Computed values

## alpha-cristobalite SiO2(101) with 4.9 surface hydroxyls per nm² present as single silanols, methoxo(methyl)bis(methylcyclopentadienyl)hafnium adsorbed, lateral cell area: 1.63 nm²
ωB97M-V//r2SCAN+rVV10 results
remark: not checked against measurements
molecular adsorption energy (negative if bound): -1.19 eV

## a-Al2O3 with a surface OH coverage of 7.2 per nm², H2 adsorbed on a full inhibitor layer of trimethoxy(phenyl)silane (bound by SiPh(OMe)3 + H* → SiC8H11O2* + CH4O; 1.8 per nm²), lateral cell area: 1.11 nm²
r2SCAN+rVV10 results
remark: this method missed its lab check on layers' densities and losses; one patch of a glass that a learned potential made; the slab has a lower form
molecular adsorption energy (negative if bound): -0.08 eV

## hydroxylated monoclinic HfO2(-111) surface with 2.3 terminal and 2.3 bridging OH groups per nm², (cyclopentadienyl)tris(dimethylamido)hafnium adsorbed, lateral cell area: 1.31 nm²
optB88-vdW//r2SCAN+rVV10 results
remark: not checked against measurements
molecular adsorption energy (negative if bound): -1.40 eV

## TiN (100), bare, WOCl4 adsorbed on a full inhibitor layer of butanethiol (bound by BuSH → C4H9S* + ½ H2; 5.6 per nm²), less one molecule per cell,, lateral cell area: 1.78 nm²
optB88-vdW//r2SCAN+rVV10 results
remark: not checked against measurements; it binds more strongly between the inhibitors; the adsorbed precursor is ionized, so this holds only at about one per cell; the reference layer relaxed to a lower form
molecular adsorption energy (negative if bound): -1.05 eV

## bare Cu(111), (ethylcyclopentadienyl)(pyrrolyl)ruthenium adsorbed on a full inhibitor layer of aniline (bound by aniline → C6H6N* + ½ H2; 5.4 per nm²), less one molecule per cell,, 1.48 nm² cell
optB88-vdW//r2SCAN+rVV10 results
remark: not checked against measurements
molecular adsorption energy (negative if bound): -0.77 eV

## clean platinum (111) surface, bis(2,4-dimethylpentadienyl)ruthenium adsorbed, lateral cell area: 1.07 nm²
RPBE//r2SCAN+rVV10 results
remark: not checked against measurements; its electronic state is in doubt; the adsorbed molecule has a nearly broken bond
molecular adsorption energy (negative if bound): 0.88 eV

## clean cobalt (0001) surface, HfCl4 adsorbed on a full inhibitor layer of butylphosphonic acid (bound by BuPO3H2 → PC4H10O3* + ½ H2; 5.4 per nm²), less one molecule per cell,, lateral cell area: 1.47 nm²
optB88-vdW//r2SCAN+rVV10 results
remark: not checked against measurements
molecular adsorption energy (negative if bound): -0.73 eV

## amorphous MoO3 with 4.1 × 10¹⁴ OH/cm² (model of Mo native oxide), H2O adsorbed on a full inhibitor layer of acetic acid (bound by AcOH + OH* → C2H3O2* + H2O; 4.1 per nm²), lateral cell area: 1.46 nm²
optB88-vdW//r2SCAN+rVV10 results
remark: r2SCAN+rVV10 missed its lab check on layers' densities and losses; one patch of a glass that a learned potential made
molecular adsorption energy (negative if bound): -0.42 eV

## hydroxylated monoclinic ZrO2(-111) with 4.5 bridging OH nm⁻², MoO2Cl2 adsorbed on a full inhibitor layer of butanethiol (bound by BuSH + OH* → C4H9S* + H2O; 3.0 per nm²), lateral cell area: 1.33 nm²
r2SCAN+rVV10 results
remark: not checked against measurements
molecular adsorption energy (negative if bound): -2.13 eV

## bare cubic TaN(100), distorted, tetrakis(dimethylamido)hafnium adsorbed on a full inhibitor layer of ethanol (bound by EtOH → C2H5O* + ½ H2; 7.8 per nm²), lateral cell area: 1.54 nm²
rev-vdW-DF2//r2SCAN+rVV10 results
remark: not checked against measurements; its electronic state is in doubt; the ideal slab's distortion is peculiar to this cell
molecular adsorption energy (negative if bound): -0.50 eV

## (2×1)-O/Mo(110) with 1/2 ML of O at 3-fold sites, MoO2Cl2 adsorbed on a full inhibitor layer of aniline (bound by aniline → C6H6N* + ½ H2; 3.9 per nm²), less one molecule per cell,, lateral cell area: 1.82 nm²
optB88-vdW//r2SCAN+rVV10 results
remark: not checked against measurements
molecular adsorption energy (negative if bound): -1.84 eV

## β-Si3N4(0001) with 6.0 Cl and 6.0 NH per nm², tricarbonyl(trimethylenemethane)ruthenium adsorbed, 1.50 nm² cell
rev-vdW-DF2//r2SCAN+rVV10 results
remark: not checked against measurements
molecular adsorption energy (negative if bound): -0.32 eV

## native-oxide model for ruthenium consisting of a disordered RuO2 layer on Ru(0001) with 3.8 OH per square nanometre, bis(ethylcyclopentadienyl)ruthenium adsorbed on a full inhibitor layer of butanethiol (bound by BuSH + OH* → C4H9S* + H2O; 3.8 per nm²), less one molecule per cell,, lateral cell area: 1.57 nm²
r2SCAN+rVV10 results
remark: not checked against measurements; its electronic state is in doubt; one patch of a glass that a learned potential made; the reference layer relaxed to a lower form
molecular adsorption energy (negative if bound): -0.91 eV

## Si(100)-(2×1), with one H on each dimer atom, carrying the product of Ru(chd)(CO)3 → Ru(chd)(CO)2* + CO, H2 adsorbed, lateral cell area: 1.18 nm²
HSE06-D3(BJ)//r2SCAN+rVV10 results
remark: not checked against measurements
molecular adsorption energy (negative if bound): -0.08 eV

## clean ruthenium (0001) surface, HfCl4 adsorbed on a full inhibitor layer of imidazole (bound by imidazole → C3H3N2* + ½ H2; 4.4 per nm²), lateral cell area: 1.57 nm²
r2SCAN+rVV10 results
remark: not checked against measurements
molecular adsorption energy (negative if bound): -1.62 eV

## 4H-SiC(0001) with 1 ML of OH (one atop each surface Si), (1-ethyl-1,4-cyclohexadiene)(ethylbenzene)ruthenium adsorbed, lateral cell area: 0.98 nm²
r2SCAN+rVV10 results
remark: not checked against measurements; crowded by its periodic images; on the hexagonally stacked one of this polytype's two terraces
molecular adsorption energy (negative if bound): -0.90 eV